DFT results

MgNiGe3O8 in R-3m, temperature: 300, mass of: Ge, mass: 58.7 by Boltzmann equation in PET-OMat, on a structure that the potential relaxed and DFT didn't, with Ge's mass set to 58.7 -> coherence fraction κ_C/κ_L at 300 K (MLIP, BTE, one element's mass changed) 6.00 %, proportion of heat-carrying phonon scattering due to 4-phonon interactions at 300 K (Peierls-Boltzmann equation, machine-learning force field, one element assigned a different mass) 3.0 %, phonon mean free path at 50% cumulative lattice thermal conductivity at 300 K (BTE, machine-learning potential, one element's mass changed) 35.7 nm, a-axis phonon thermal conductivity κ_ph at T = 300 K (Boltzmann transport, machine-learned force field, one element's mass artificially changed) 13.75 W/(m K), κ_ph,b (300 K, BTE with an ML potential, modified mass for one atomic species) 13.75 W/(m K), lattice thermal conductivity along the c axis at 300 K (BTE, machine-learning potential) with the atomic mass of one element changed 4.62 W/(m K)